{"compound": "Sn atom inserted into amorphous MoN", "system": "relaxed from the largest voids, mean over sites", "method": "r²SCAN", "remark": "a learned potential made the glass", "Bader charge of Sn at its equilibrium site [e]": 0.59, "VB(Sn), relaxed site [Å^3]": 18.5, "magnetic moment of Sn at rest (not at a saddle point) [μ_B]": 0, "nearest-neighbor distance of Sn in the relaxed structure [Å]": 2.19}
{"compound": "an extra Sn atom in amorphous Ta2O5", "system": "charge +2, mean over cells' lowest sites", "method": "r²SCAN", "remark": "a learned potential made the glass", "atoms-in-molecules (AIM) charge on Sn [e]": 1.53, "total magnetisation [μ_B]": 0.0}